1. cadmium tin oxide (Cd6SnO8) (Fm-3m): DFT (PBEsol) ΔHf -1.21 eV/atom
2. Ti-Ta-Al compound Ti2TaAl5 (I4/mmm): SCAN+rVV10 (remark: doubtful: it includes the strain energy of another functional's geometry) ΔHf -0.36 eV/atom
3. Ge5S2SeTe2 (C2/m): r2SCAN meta-GGA ΔHf -0.05 eV/atom
4. ordered TaAs1.25P0.75 (P1): MACE-MPA-0 (machine-learned potential) ΔHf -0.51 eV/atom
5. scandium aluminum nitride (ScAl2N3) (Imm2): vdW-DF (remark: doubtful: it includes the strain energy of another functional's geometry) ΔHf -1.68 eV/atom
6. AgHg2InTe4 (I-42m): DFT (PBEsol) ΔHf -0.18 eV/atom
7. PbGe2SSe2 (P-3m1): DFT (PBEsol) ΔHf -0.32 eV/atom
8. Y-Sc-Pt-Al compound YScPt4Al2 (P-6m2): r2SCAN meta-GGA ΔHf -1.26 eV/atom
9. Ta4P4Te3Se (C2): PET-MAD-S 1.6 (machine-learned potential) ΔHf -0.57 eV/atom
10. Pb2Cd3STe4 (R3m): r2SCAN meta-GGA ΔHf -0.47 eV/atom
11. CuSbSn (F-43m): r2SCAN-L ΔHf 0.12 eV/atom
12. tantalum vanadium nitride (TaV2N) (C2/m): DFT-LDA (remark: doubtful: it includes the strain energy of another functional's geometry) ΔHf -0.93 eV/atom
13. Ti-W compound Ti3W5 (Pmm2): r2SCAN+SOC ΔHf 0.08 eV/atom
14. Cd-Pt-Ag compound Cd2PtAg (Pmmm): HSE06 hybrid DFT (remark: doubtful: it includes the strain energy of another functional's geometry) ΔHf -0.27 eV/atom
15. Ni5SiP (P4/mmm): BLYP (remark: doubtful: it includes the strain energy of another functional's geometry) ΔHf -0.30 eV/atom
16. zirconium palladium germanide (ZrPdGe) (P-6m2): r2SCAN meta-GGA ΔHf -0.84 eV/atom